CCSD(T)-corrected RPA+rSE//r2SCAN+rVV10 predicts that MeOH adsorbed on amorphous SiO2 with 4.1 OH per nm² (molecular adsorption, coverage 0.69 nm⁻²) (remark: this method missed its lab check; one small patch, and a learned potential made the glass; the surface is metastable, as it has a lower form) has an E_ad (negative values indicate attraction to the surface) of -0.82 eV.